DFT results

Sr2CuTaO6 in Fm-3m | r2SCAN | formation energy -2.63 eV/atom
Sr2TeO5 in Pnma | r2SCAN | formation energy -2.33 eV/atom